Computed values

crystal, space group, method, result
Bi2Ca3Te6, R-3m, r2SCAN+rVV10, electron mass (in the ab plane) 0.38 m_e; electron mass (along c) 1.1 m_e
ordered Hf0.5Zr0.5NiSn, Pm, r2SCAN, electron mass (along b) 0.58 m_e; electron mass (across that direction) 0.59 m_e